Simulation summary

chalcopyrite CdSiAs2 [I-42d], Re substituting for Si, 1 in 8 by PBEsol (remark: doubtful) => net spin magnetic moment per cell 0.106 μB, highest spin magnetic moment among all atomic sites 0.053 μB
HfSn4SSe9, 2D form by PBEsol (remark: doubtful) => E_vac − E_CBM 5.6 eV
KNaTeBr6 [P312], neutral Na interstitial, 27-atom cell by BLYP (remark: doubtful) => net spin magnetic moment per cell 0.002 μB, highest spin magnetic moment among all atomic sites 0.000 μB
Ca8AuBi5 [I-4, no. 82] by LDA (remark: doubtful: it includes the strain energy of another functional's geometry) => ΔEf -0.9 eV atom⁻¹
K4PdP2S8 [P-1, no. 2] by RS-DDH => calculated max. energy gap near EF 3.651 eV, calculated electronic gap between occupied and empty levels 3.651 eV
Sc4Ni2GaGe4 [C2/m, no. 12] by PBEsol => Debye temperature ΘD from the average sound velocity 427.4 K
LaI3 [Cmcm], sheet, 1 layer by r2SCAN+D3(BJ) => IP 6.3 eV
Zr5Ti2N7 [I4/mmm, no. 139] by r²SCAN => ΔEf -1.9 eV atom⁻¹
Ba2MgAl2As4 [C2/m, no. 12], neutral O interstitial defect, supercell size: 36 atoms, reference: pure elements by HSE06 (remark: doubtful: it includes the strain energy of another functional's geometry) => E_f -2.4 eV
MoIr5 [C2/m, no. 12] by r²SCAN => atomic volume 14 Å³/atom
LaYGa2Al2 [P-3m1, no. 164] by OFR2 => density of states N(E) averaged over approximately EF ± 0.4 eV 0.528 states/eV per atom
V-phase Sc2AlSi2, neutral Si vacancy, cell size N_atoms = 30 by r2SCAN+rVV10 => density of states N(E) averaged over approximately EF ± 0.4 eV 0.414 states/eV per atom
Mg4ZnSTe3Se [P1, no. 1] by r2SCAN+rVV10 => ΔE_mix vs. P1 Mg4ZnSSe4 and P1 Mg4ZnSTe4 9.995 meV atom⁻¹
RbHgTlCl6 [P312, no. 149], (11-20)-oriented surface, 10.2 Å thick layer by HSE06 (remark: doubtful: it includes the strain energy of another functional's geometry) => surface energy per unit area 0.1 J/m²
Mg3Cd4S6Se [Cm, no. 8], In substituting for Cd (site 1 of 4), site fraction 1/8 by r2SCAN+rVV10 => substitution energy 1.2 eV
In7GaSe8 [R3m, no. 160] by HISS => calculated direct gap Eg,dir 1.573 eV, harmonic average of the effective mass of holes over crystal directions 0.310 m_0
CsScMnBr6 [P312, no. 149], Cl substituting for Br, with 16.7% chlorine by PBEsol+U => net spin magnetic moment per cell 5 μB, highest spin magnetic moment among all atomic sites 4.607 μB
Cs2NaBiCl6 [Fm-3m], neutral Bi interstitial, 30-atom cell by PBEsol (remark: doubtful) => net spin magnetic moment per cell 0.333 μB, highest spin magnetic moment among all atomic sites 0.084 μB
tetragonal ZrAl3, (100)-oriented surface, 8.0 Å thick layer by EAM (force field) => surface energy per unit area 1.0 J/m²
FeGa4Al [I4/mcm] by PBEsol+DMFT => largest screened d-shell local moment in the paramagnetic phase 0.491 μB, maximum equal-time d-shell moment 1.723 μB
BaTiN2 [P4/nmm, no. 129], neutral N vacancy (4-fold site), supercell size: 32 atoms, reference: pure elements by mBEEF (remark: doubtful: it includes the strain energy of another functional's geometry) => E_f 3.1 eV
Co4Pt4Ni [I4/mmm, no. 139], (100)-oriented surface, 7.9 Å thick layer by PBEsol => calculated VBM–CBM gap 0.0 eV
Mg2Mo3O8 [P6_3mc, no. 186], Ta substituting for Mo, site fraction 1/6 by r²SCAN (remark: doubtful: it includes the strain energy of another functional's geometry) => substitution energy -1.7 eV
Cs2CuMnCl6 [I4/mmm, no. 139] by PBEsol => total magnetic moment per atom 0.4 Bohr magnetons per atom
zinc-blende CdS [F-43m], Zr substituting for Cd, 1 in 16 by r²SCAN => cell parameter a 5.899 Å, ⟨dNN⟩ (dopant site, 4-fold coordination) 2.514 Å, relative variation of the volume per atom 1.115 %
Rh4Ni [I4/m, no. 87], (110)-oriented surface, 12.5 Å thick layer by r²SCAN => surface energy per unit area 2.7 J/m²
Cu2NiO3 [Pmmn, no. 59] by PBEsol+SOC (remark: not the ground state) => density of states N(E) averaged over approximately EF ± 0.4 eV 0.492 states/eV per atom, highest spin magnetic moment among all atomic sites 1.355 μB, largest single-atom μ_orb (magnitude) 0.112 μB
MgNi4Ag4 [I4/mmm] by WC => calculated VBM–CBM gap 0.0 eV
NiPtBi2 [P-3m1] by vdW-DF-C09 => ΔEf 0.0 eV atom⁻¹
Ni2As [Fm-3m, no. 225], (111)-oriented surface, 9.3 Å thick layer by r²SCAN => mean nearest-neighbor separation 2.274 Å, distance between the top and bottom atomic planes of the slab 6.839 Å, minimum distance between any two atoms 2.237 Å
Mg2Cd2STe3 [Pm, no. 6], Cl substituting for S, site fraction 1/4 by PBEsol => cell parameter a 7.731 Å, b lattice parameter 4.521 Å, unit cell dimension c 7.693 Å, ⟨dNN⟩ (dopant site, 4-fold coordination) 2.984 Å, relative variation of the volume per atom 2.630 %
CuAs2Se [P3m1, no. 156], 2D form, 2 ML by rVV10 (remark: doubtful) => WF 4.5 eV